DFT results

kappa-carbide Co$_3$AlC | WC (remark: doubtful: the average over energy may be far from the value at the Fermi level itself, and can even change the other way) | density of states within about 0.2 eV of the Fermi energy: 0.529 states/eV per atom
Cd$_2$Si$_2$P$_3$I$_3$ (space group Cm, #8) | PBE+D2 | density of states within about 0.2 eV of the Fermi energy: 0.212 states/eV per atom
TaNb2CN2 (space group Imm2) | r2SCAN | density of states within about 0.2 eV of the Fermi energy: 0.264 states/eV per atom
beta-SrSi2 (space group I41/amd), -0.75% biaxial strain in the (001) plane | PBE | density of states within about 0.2 eV of the Fermi energy: 0.288 states/eV per atom | elastic strain energy: 0.859 meV per atom | half-trace of the in-plane stress tensor (compression negative): -0.798 GPa